Compound & Space group & System & Functional & Remark & Calculated band gap [eV] \\
\hline
Mg$_2$BC$_2$ & #139 & - & r2SCAN & - & 0.00 \\
BaSrMnTeO$_6$ & #216 & - & HSE06 & not the ground state & 2.24 \\
ScAlO$_3$ (scandium orthoaluminate) & #31 & on the lattice of GaAlO3 & DD-PBE0 & - & 6.69 \\
Ba$_2$Al$_4$Si$_3$Sn & #115 & - & HSE06 & - & 0.00 \\
intermetallic SrCa$_2$Zn$_3$ & #123 & - & HSE06 & - & 0.00 \\
intermetallic LuCd$_2$ & #191 & - & BEEF-vdW & - & 0.00 \\
Ba$_2$YSbO$_6$ & #225 & on the lattice of Ba2ScSbO6 & B3PW91 & - & 6.75 \\
N$_2$S$_3$O$_2$ & #15 & - & r2SCAN+D3(BJ) & - & 1.54 \\
intermetallic Zr$_6$PtPd & #200 & - & PBEsol & - & 0.00 \\
Al$_2$S$_2$IBr & #8 & +1.2% shear strain between [010] and [100] & DSH & - & 4.04 \\
TaNb$_3$C$_2$Sb$_2$ & #156 & - & HSE06 & - & 0.00 \\
Sc$_6$Cr$_2$InS$_3$ (scandium chromium indium sulfide) & #12 & - & HSE06 & not the ground state & 0.00 \\
intermetallic ZrTa$_2$Rh$_9$ & #164 & +1% uniaxial strain along [11-20] & HSE06 & - & 0.00 \\
HfTiPtSe$_6$ (hafnium titanium platinum selenide) & #156 & - & HISS & doubtful & 0.56 \\
ordered AlP$_{0.5}$As$_{0.5}$ & #11 & on the lattice of Ga2PAs & GW (G0W0@PBEsol) & - & 0.74 \\
LaLuNSeF & C2/m & - & AM05 & - & 1.43 \\
InGa$_2$AlN$_2$P$_2$ & #6 & - & HISS & - & 0.32 \\
SnGe$_2$N$_4$ & #74 & +1.5% biaxial strain in the (010) plane, other dimensions held & HSE06 & - & 1.82 \\
Mn3FeNi2 & P4/mmm & +3% biaxial strain in the (110) plane & PBEsol+DMFT & - & 0.00 \\
monoclinic barium bismuth oxide & #12 & - & MS-PBEl & doubtful: the gap is so narrow that the bands may be crossed or inverted & 0.07 \\
SrCa$_5$P$_3$At$_3$ & #8 & - & HSE06 & - & 2.48 \\
Cs5CuO2Te & P4/mmm & - & TPSSh & - & 1.75 \\
Pb$_2$AlTaO$_6$ (lead aluminum tantalum oxide) & #123 & - & r2SCANh & - & 2.55 \\
Mg$_2$InN (magnesium indium nitride) & #166 & - & HSE03 & - & 0.00 \\